Task: estimate the MACE-MPA-0 (machine-learned potential) result for Cd3MnS3Se (Amm2) (+2% biaxial strain in the (001) plane).
Answer: energy relative to the unstrained cell 2.381 meV/atom and mean in-plane stress, positive in tension 0.726 GPa